a-InGaO (In:Ga = 1:2), hydroxyl's O at interstitial H (charge +1) by r2SCAN with half a core hole (remark: such values missed their lab check; a learned potential made the glass; some sites aren't minima in HSE06; some sites include a lasting rearrangement of the glass) => 32-site average of the O K-shell photoabsorption threshold Eth (0.25 Mb crossing, 1 eV smearing, calibrated to the experimental ZnO peak position) 533.87 eV, onset energy E_onset of the O K absorption edge at 0.25 Mb (smallest of 32 site values, 1 eV broadening, calibrated against the measured ZnO peak) 532.96 eV, highest site-resolved O K-edge NEXAFS onset (32 sites, threshold of 0.25 Mb, spectra broadened by 1 eV and calibrated to the experimental peak of ZnO) 534.88 eV, 1σ scatter of the O K-edge XAS onset over 32 sites 0.58 eV, ⟨E_onset⟩ of the O K edge (mean of 7 sites coordinated to 2 Ga, σ_abs = 0.25 Mb, broadening 1 eV, aligned to exp. ZnO peak) 534.58 eV, photon energy at which the O K-edge cross-section first reaches 0.25 Mb, averaged over the 7 sites bonded to 2 In and 1 Ga (1 eV broadening, calibrated to the measured ZnO peak) 533.50 eV
a-InGaO (In:Ga = 2:1), O atom (neighbours Ga at 1.93 Å (which has 5 O), In at 2.11 Å (6 O), In at 2.18 Å (5 O); 1.87 Å from the defect) at an O vacancy (charge +2; the missing O was bonded to 3 In and 1 Ga; nearest metals Ga at 2.1 Å, In at 2.2 Å, In at 2.6 Å, In at 2.6 Å and Ga at 3.3 Å), broadening of 1 eV, energy axis shifted so the ZnO peak matches experiment by r2SCAN with half a core hole (remark: such values missed their lab check; a learned potential made the glass) => X-ray absorption onset E_onset at the O K edge (0.25 Mb criterion) 531.43 eV, intensity-weighted mean energy of the O K-edge absorption (528–548 eV) 538.45 eV, E_peak (O K-edge XAS, peak 1 of 4) 534.5 eV, O K-edge photoabsorption peak location (no. 2 of 4) 539.2 eV, O K-edge XANES peak position (peak 3 of 4) 541.5 eV, 4th peak energy in O K-XANES (of 4 peaks) 545.5 eV
a-In–Ga–Zn–O with cation ratio In:Ga:Zn = 5:1:6, O atom (neighbours In at 2.08 Å (which has 5 O), In at 2.21 Å (5 O), Zn at 2.22 Å (6 O), In at 2.40 Å (5 O)), quenched structure 7, no defects, broadening of 1 eV, energy axis shifted so the ZnO peak matches experiment by r2SCAN with a full core hole (remark: such values missed their lab check; a learned potential made the glass) => X-ray absorption onset E_onset at the O K edge (0.25 Mb criterion) 531.16 eV, intensity-weighted mean energy of the O K-edge absorption (528–548 eV) 537.92 eV, E_peak (O K-edge XAS, peak 1 of 3) 532.7 eV, O K-edge photoabsorption peak location (no. 2 of 3) 534.9 eV, O K-edge XANES peak position (peak 3 of 3) 537.5 eV
a-In–Ga–Zn–O with cation ratio In:Ga:Zn = 2:3:1, O atom (neighbours Ga at 1.83 Å (which has 4 O), In at 2.11 Å (6 O), In at 2.19 Å (6 O)), quenched structure 3, no defects, broadening of 1 eV, energy axis shifted so the ZnO peak matches experiment by LAK with a full core hole on r2SCAN geometries (remark: such values missed their lab check; a learned potential made the glass) => X-ray absorption onset E_onset at the O K edge (0.25 Mb criterion) 531.81 eV, intensity-weighted mean energy of the O K-edge absorption (528–548 eV) 538.54 eV, E_peak (O K-edge XAS, peak 1 of 4) 533.6 eV, O K-edge photoabsorption peak location (no. 2 of 4) 538.4 eV, O K-edge XANES peak position (peak 3 of 4) 543.2 eV, 4th peak energy in O K-XANES (of 4 peaks) 545.6 eV
low-density amorphous InGaZnO4 (5.24 g/cm³), O atom (of those within 4 Å) whose 1s level changes most at an O vacancy (charge 0) by r2SCAN with half a core hole (remark: such values missed their lab check; a learned potential made the glass; some sites aren't minima in HSE06; some sites include a lasting rearrangement of the glass) => photon energy at which the O K-edge cross-section first reaches 0.25 Mb, averaged over the 5 sites bonded to 1 In and 2 Ga (1 eV broadening, calibrated to the measured ZnO peak) 531.83 eV, mean O K-edge NEXAFS onset of the 8 sites having 1 In, 1 Ga and 1 Zn as bonded neighbours (threshold of 0.25 Mb, spectra broadened by 1 eV and calibrated to the experimental peak of ZnO) 531.44 eV, O K-edge XAS centroid (528–548 eV, 1 eV broadening, calibrated to the measured ZnO peak, averaged over 33 sites) 538.82 eV, centre of gravity of the oxygen K-edge X-ray absorption from 528 to 548 eV, with 1 eV broadening and the energy scale set by the measured ZnO peak, smallest of 33 site values 538.25 eV, centre of gravity of the oxygen K-edge X-ray absorption from 528 to 548 eV, with 1 eV broadening and the energy scale set by the measured ZnO peak, largest of 33 site values 539.19 eV, site-to-site variation (1σ) in the O K-edge XAS centroid energy across 33 sites 0.29 eV
amorphous In-Ga-Zn oxide (In:Ga:Zn = 2:1:3), O atom (neighbours Zn at 1.93 Å (which has 4 O), Zn at 2.01 Å (3 O), Ga at 2.02 Å (4 O), Zn at 2.02 Å (4 O); 2.64 Å from the defect) at an O vacancy (charge 0; the missing O was bonded to 2 In, 1 Ga and 1 Zn; nearest metals In at 1.7 Å, Zn at 1.9 Å, Ga at 2.1 Å, In at 2.7 Å and Zn at 3.7 Å), 1 eV broadening, energy scale calibrated to ZnO's measured peak by LAK with a full core hole on r2SCAN geometries (remark: such values missed their lab check; a learned potential made the glass) => X-ray absorption onset E_onset at the O K edge (0.25 Mb criterion) 531.39 eV, intensity-weighted mean energy of the O K-edge absorption (528–548 eV) 538.77 eV, E_peak (O K-edge XAS, peak 1 of 2) 535.2 eV, O K-edge photoabsorption peak location (no. 2 of 2) 540.8 eV
amorphous In-Ga oxide (In:Ga = 1:5), O atom (neighbours Ga at 1.83 Å (which has 4 O), Ga at 1.84 Å (4 O), Ga at 1.95 Å (5 O)), defect-free, quenched sample 7, 1 eV broadening, energy scale calibrated to ZnO's measured peak by r2SCAN with half a core hole (remark: such values missed their lab check; a learned potential made the glass) => X-ray absorption onset E_onset at the O K edge (0.25 Mb criterion) 533.15 eV, intensity-weighted mean energy of the O K-edge absorption (528–548 eV) 539.64 eV, E_peak (O K-edge XAS, peak 1 of 3) 535.0 eV, O K-edge photoabsorption peak location (no. 2 of 3) 539.7 eV, O K-edge XANES peak position (peak 3 of 3) 544.5 eV
a-In–Ga–Zn–O with cation ratio In:Ga:Zn = 1:4:1, O atom (neighbours Zn at 1.95 Å (which has 5 O), Ga at 1.98 Å (5 O), Ga at 1.99 Å (5 O), Ga at 2.02 Å (5 O)), quenched structure 6, no defects, broadening of 1 eV, energy axis shifted so the ZnO peak matches experiment by r2SCAN with half a core hole (remark: such values missed their lab check; a learned potential made the glass) => X-ray absorption onset E_onset at the O K edge (0.25 Mb criterion) 533.07 eV, intensity-weighted mean energy of the O K-edge absorption (528–548 eV) 539.49 eV, E_peak (O K-edge XAS, peak 1 of 3) 535.5 eV, O K-edge photoabsorption peak location (no. 2 of 3) 538.6 eV, O K-edge XANES peak position (peak 3 of 3) 543.5 eV
a-GaZnO (Ga:Zn = 2:1), O atom (neighbours Ga at 1.80 Å (which has 4 O), Ga at 1.90 Å (6 O), Zn at 1.99 Å (4 O)), quenched structure 2, no defects, broadening of 1 eV, energy axis shifted so the ZnO peak matches experiment by r2SCAN with half a core hole (remark: such values missed their lab check; a learned potential made the glass) => X-ray absorption onset E_onset at the O K edge (0.25 Mb criterion) 532.56 eV, intensity-weighted mean energy of the O K-edge absorption (528–548 eV) 539.04 eV, E_peak (O K-edge XAS, peak 1 of 2) 535.1 eV, O K-edge photoabsorption peak location (no. 2 of 2) 539.6 eV
amorphous In-Zn oxide (In:Zn = 1:2), O atom (neighbours Zn at 2.00 Å (which has 4 O), In at 2.09 Å (5 O), In at 2.21 Å (6 O), Zn at 2.33 Å (5 O)), defect-free, quenched sample 1, 1 eV broadening, energy scale calibrated to ZnO's measured peak by r2SCAN with half a core hole (remark: such values missed their lab check; a learned potential made the glass) => X-ray absorption onset E_onset at the O K edge (0.25 Mb criterion) 531.09 eV, intensity-weighted mean energy of the O K-edge absorption (528–548 eV) 538.40 eV, E_peak (O K-edge XAS, peak 1 of 4) 534.0 eV, O K-edge photoabsorption peak location (no. 2 of 4) 537.4 eV, O K-edge XANES peak position (peak 3 of 4) 539.6 eV, 4th peak energy in O K-XANES (of 4 peaks) 545.6 eV
a-InZnO (In:Zn = 2:1), O atom (neighbours In at 2.16 Å (which has 6 O), In at 2.19 Å (6 O), In at 2.20 Å (6 O), In at 2.39 Å (5 O)), quenched structure 5, no defects, broadening of 1 eV, energy axis shifted so the ZnO peak matches experiment by LAK with a full core hole on r2SCAN geometries (remark: such values missed their lab check; a learned potential made the glass) => X-ray absorption onset E_onset at the O K edge (0.25 Mb criterion) 531.02 eV, intensity-weighted mean energy of the O K-edge absorption (528–548 eV) 538.15 eV, E_peak (O K-edge XAS, peak 1 of 3) 532.6 eV, O K-edge photoabsorption peak location (no. 2 of 3) 537.3 eV, O K-edge XANES peak position (peak 3 of 3) 541.9 eV
a-InZnO (In:Zn = 1:5), O atom (neighbours Zn at 2.11 Å (which has 5 O), In at 2.15 Å (5 O), In at 2.19 Å (6 O), In at 2.25 Å (6 O)), no defects, quench no. 1, restructured to lower energy, spectral broadening 1 eV, energy calibration based on the experimental peak position of ZnO by r2SCAN with half a core hole (remark: such values missed their lab check; a learned potential made the glass) => X-ray absorption onset E_onset at the O K edge (0.25 Mb criterion) 531.17 eV, intensity-weighted mean energy of the O K-edge absorption (528–548 eV) 538.22 eV, E_peak (O K-edge XAS, peak 1 of 3) 533.4 eV, O K-edge photoabsorption peak location (no. 2 of 3) 537.6 eV, O K-edge XANES peak position (peak 3 of 3) 541.1 eV
amorphous In-Ga-Zn oxide (In:Ga:Zn = 3:2:1), O atom (neighbours Ga at 1.88 Å (which has 4 O), Zn at 2.07 Å (4 O), In at 2.10 Å (4 O), Zn at 2.49 Å (5 O); 2.48 Å from the defect) at an O vacancy (charge +2; the missing O was bonded to 1 In, 1 Ga and 2 Zn; nearest metals In at 2.2 Å, Zn at 2.3 Å, Ga at 2.5 Å, Zn at 2.6 Å and In at 3.6 Å), 1 eV broadening, energy scale calibrated to ZnO's measured peak by r2SCAN with a full core hole (remark: such values missed their lab check; a learned potential made the glass; includes a lasting rearrangement of the glass) => X-ray absorption onset E_onset at the O K edge (0.25 Mb criterion) 532.16 eV, intensity-weighted mean energy of the O K-edge absorption (528–548 eV) 538.11 eV, E_peak (O K-edge XAS, peak 1 of 2) 533.9 eV, O K-edge photoabsorption peak location (no. 2 of 2) 537.4 eV
a-InZnO (In:Zn = 5:1), O atom (neighbours In at 2.14 Å (which has 6 O), In at 2.16 Å (6 O), In at 2.17 Å (5 O), In at 2.21 Å (5 O); 3.04 Å from the defect) at an O vacancy (charge 0; the missing O was bonded to 3 In; nearest metals In at 2.3 Å, In at 2.3 Å, In at 2.4 Å, In at 2.8 Å and In at 3.2 Å), broadening of 1 eV, energy axis shifted so the ZnO peak matches experiment by r2SCAN with half a core hole (remark: such values missed their lab check; a learned potential made the glass) => X-ray absorption onset E_onset at the O K edge (0.25 Mb criterion) 531.29 eV, intensity-weighted mean energy of the O K-edge absorption (528–548 eV) 538.60 eV, E_peak (O K-edge XAS, peak 1 of 3) 533.7 eV, O K-edge photoabsorption peak location (no. 2 of 3) 537.4 eV, O K-edge XANES peak position (peak 3 of 3) 540.7 eV
a-GaZnO (Ga:Zn = 1:1), O atom (neighbours Ga at 1.83 Å (which has 4 O), Zn at 1.89 Å (4 O), Zn at 1.90 Å (4 O)), quenched structure 3, no defects, broadening of 1 eV, energy axis shifted so the ZnO peak matches experiment by r2SCAN with a full core hole (remark: such values missed their lab check; a learned potential made the glass) => X-ray absorption onset E_onset at the O K edge (0.25 Mb criterion) 532.30 eV, intensity-weighted mean energy of the O K-edge absorption (528–548 eV) 538.63 eV, E_peak (O K-edge XAS, peak 1 of 2) 535.7 eV, O K-edge photoabsorption peak location (no. 2 of 2) 542.1 eV
a-GaZnO (Ga:Zn = 5:1), O atom (neighbours Ga at 1.79 Å (which has 4 O), Ga at 1.88 Å (4 O), Ga at 1.91 Å (5 O)), quenched structure 2, no defects, broadening of 1 eV, energy axis shifted so the ZnO peak matches experiment by r2SCAN with half a core hole (remark: such values missed their lab check; a learned potential made the glass) => X-ray absorption onset E_onset at the O K edge (0.25 Mb criterion) 533.51 eV, intensity-weighted mean energy of the O K-edge absorption (528–548 eV) 539.37 eV, E_peak (O K-edge XAS, peak 1 of 2) 535.5 eV, O K-edge photoabsorption peak location (no. 2 of 2) 539.9 eV
a-In–Ga–Zn–O with cation ratio In:Ga:Zn = 1:1:4, O atom (neighbours Ga at 1.87 Å (which has 5 O), Zn at 2.02 Å (4 O), Ga at 2.10 Å (5 O), In at 2.25 Å (5 O)), quenched structure 6, no defects, broadening of 1 eV, energy axis shifted so the ZnO peak matches experiment by LAK with a full core hole on r2SCAN geometries (remark: such values missed their lab check; a learned potential made the glass) => X-ray absorption onset E_onset at the O K edge (0.25 Mb criterion) 532.14 eV, intensity-weighted mean energy of the O K-edge absorption (528–548 eV) 539.03 eV, E_peak (O K-edge XAS, peak 1 of 3) 534.2 eV, O K-edge photoabsorption peak location (no. 2 of 3) 536.6 eV, O K-edge XANES peak position (peak 3 of 3) 539.5 eV
a-In–Ga–Zn–O with cation ratio In:Ga:Zn = 2:1:2, O atom (of a hydroxyl; neighbours In at 2.07 Å (which has 6 O), In at 2.17 Å (5 O); H at 0.979 Å; 0.98 Å from the defect) at interstitial H (charge +1; as a hydroxyl; nearest metals In at 2.5 Å, In at 2.5 Å, In at 2.7 Å, Zn at 3.0 Å and In at 3.3 Å), broadening of 1 eV, energy axis shifted so the ZnO peak matches experiment by r2SCAN with a full core hole (remark: such values missed their lab check; a learned potential made the glass) => X-ray absorption onset E_onset at the O K edge (0.25 Mb criterion) 533.05 eV, intensity-weighted mean energy of the O K-edge absorption (528–548 eV) 539.15 eV, E_peak (O K-edge XAS, peak 1 of 3) 534.4 eV, O K-edge photoabsorption peak location (no. 2 of 3) 536.5 eV, O K-edge XANES peak position (peak 3 of 3) 539.5 eV
amorphous Ga-Zn oxide (Ga:Zn = 1:5), O atom (neighbours Ga at 1.87 Å (which has 4 O), Zn at 1.99 Å (4 O), Zn at 2.05 Å (5 O), Zn at 2.06 Å (4 O)), defect-free, quenched sample 5, 1 eV broadening, energy scale calibrated to ZnO's measured peak by r2SCAN with half a core hole (remark: such values missed their lab check; a learned potential made the glass) => X-ray absorption onset E_onset at the O K edge (0.25 Mb criterion) 532.39 eV, intensity-weighted mean energy of the O K-edge absorption (528–548 eV) 538.96 eV, E_peak (O K-edge XAS, peak 1 of 3) 537.1 eV, O K-edge photoabsorption peak location (no. 2 of 3) 543.5 eV, O K-edge XANES peak position (peak 3 of 3) 545.8 eV
amorphous In-Ga oxide (In:Ga = 1:1), O atom (neighbours Ga at 1.83 Å (which has 4 O), Ga at 2.01 Å (6 O), In at 2.11 Å (5 O)), defect-free, quenched sample 5, 1 eV broadening, energy scale calibrated to ZnO's measured peak by r2SCAN with a full core hole (remark: such values missed their lab check; a learned potential made the glass) => X-ray absorption onset E_onset at the O K edge (0.25 Mb criterion) 531.82 eV, intensity-weighted mean energy of the O K-edge absorption (528–548 eV) 538.64 eV, E_peak (O K-edge XAS, peak 1 of 5) 533.4 eV, O K-edge photoabsorption peak location (no. 2 of 5) 535.4 eV, O K-edge XANES peak position (peak 3 of 5) 537.6 eV, 4th peak energy in O K-XANES (of 5 peaks) 539.8 eV
a-In–Ga–Zn–O with cation ratio In:Ga:Zn = 4:1:1, O atom (neighbours Ga at 1.83 Å (which has 4 O), Ga at 2.07 Å (5 O), In at 2.26 Å (6 O), In at 2.45 Å (6 O)), quenched structure 6, no defects, broadening of 1 eV, energy axis shifted so the ZnO peak matches experiment by r2SCAN with a full core hole (remark: such values missed their lab check; a learned potential made the glass) => X-ray absorption onset E_onset at the O K edge (0.25 Mb criterion) 532.23 eV, intensity-weighted mean energy of the O K-edge absorption (528–548 eV) 538.37 eV, E_peak (O K-edge XAS, peak 1 of 4) 533.9 eV, O K-edge photoabsorption peak location (no. 2 of 4) 535.2 eV, O K-edge XANES peak position (peak 3 of 4) 537.9 eV, 4th peak energy in O K-XANES (of 4 peaks) 541.4 eV